DFT results

Compound  Case  Theory  Remark  Result
initially bare Si(100), with buckled dimers (p(2×2)), then modified (added H: 13.5 per nm²)  recoil ejection of H from the surface, kick along the outward normal to the H atom, which has 1 H-Si bond to the surface and is outermost, 1.18 nm² cell at 0 K  r2SCAN+rVV10 on r2SCAN geometries  the same calculation in r2SCAN missed its lab check on differences between elements' cohesive energies  frozen-atom removal energy (to take neutral H far away with every atom frozen) 3.83 eV
a-HfO$_2$ dosed with 2.5 HCl per nm², starting from the bare surface  recoil ejection of Hf from the surface, out-of-plane outward kick to Hf, surface bonds 5 Hf-O and 2 Hf-Cl, 1.56 Å below the highest atom, 1.19 nm² cell, T 0 K  r²SCAN  not checked against measurements; a learned potential made the glass  frozen-atom removal energy (to take neutral Hf far away with every atom frozen) 23.51 eV
a-InGaZnO$_4$ dosed with 12.0 HCl per nm², starting from the bare surface  recoil ejection of Ga(OH2) from the surface, outward momentum normal to the surface imparted to the entire Ga(OH$_2$) moiety, attached via 4 Ga–O bonds with its Ga lying 6.90 Å beneath the topmost atom, 1.16 nm² simulation cell, 0 K  HSE06 on r2SCAN geometries  not checked against measurements; a learned potential made the glass  frozen-atom removal energy (to take neutral Ga(OH2) far away with every atom frozen) 14.66 eV
clean Al(111) surface after addition of 14.5 Cl/nm²  recoil ejection of Cl from the surface, outermost Cl coordinated to 1 Al of the surface, kicked straight out along the normal, lateral cell area 0.83 nm², 0 K  PBEsol on r2SCAN geometries  the same calculation in r2SCAN missed its lab check on differences between elements' cohesive energies  frozen-atom removal energy (to take neutral Cl far away with every atom frozen) 5.10 eV
Ge(100)-(2×1), with one SH and one H on each dimer, and every SH on the same side of the row  recoil ejection of GeH from the surface, kick along the outward normal to the group GeH as a whole, which has 3 Ge-Ge bonds to the surface and whose Ge lies 2.34 Å below the highest atom, 1.28 nm² cell at 0 K  r²SCAN  this method missed its lab check on differences between elements' cohesive energies  frozen-atom removal energy (to take neutral GeH far away with every atom frozen) 5.63 eV